Simulation summary

V_O near the HfO2/Si(001) interface, 0.3 Å into the amorphous HfO2 from interface 1, the upper (001) face of Si against HfO2, total charge 0, reaction: among the atoms of the O vacancy + H2, a step that breaks Si-H, Si-H and O-Hf and forms Si-H and Si-H
functional: r2SCAN meta-GGA
remark: one path at one site in one model; a more direct path may be much lower; not checked against measurements
E_a (forward): 1.12 eV
activation energy for the reverse reaction, E_a,r: 0.82 eV

detachment of CH2CHCHCH2 from surface-bound Ir(CH2CHCHCH2), with both CH2CHCHCH2 and Ir staying adsorbed, on Ir(211)
functional: rev-vdW-DF2
remark: the barrier may be too low, as DFT didn't follow the whole path; the saddle is mainly another motion than the bond's breaking
d_TS(Ir-C), breaking bond: 3.66 Å
rigid-slab imaginary frequency at the first-order saddle point, given as a positive number: 81 cm-1
net Bader charge of the adsorbate at the transition state: -0.19 e
ΔZPE‡ (forward): 0.01 eV

the gas-phase dissociation RhMe(CO)4 → RhMe(CO)3 + CO
functional: B2GP-PLYP-D3(BJ)//ωB97X-D3(BJ)
remark: not checked against measurements
dissociation energy at 0 K: 0.74 eV

the reaction C2H4* → CH2CH* + H* on Si-terminated Mo3Si(110)
functional: rev-vdW-DF2
remark: this method missed its lab check
forward activation barrier from the adsorbed reactant: 0.66 eV
transition-state energy referenced to the vapour-phase reactant: -0.15 eV